{"formula": "triclinic CoRh₃Sb₈", "sg": "P1, #1", "xc": "DFT-PBEsol", "E_mix (ref. RhSb₂ and CoSb₂, both P21/c) [meV/atom]": 6.851}